Simulation summary

With DFT (PBEsol), we obtain for ordered Sn₀.₂₅Ge₀.₃₇₅Si₀.₃₇₅ (Pm) (remark: doubtful: it includes the strain energy of another functional's geometry) a ΔH_f of 0.11 eV per atom.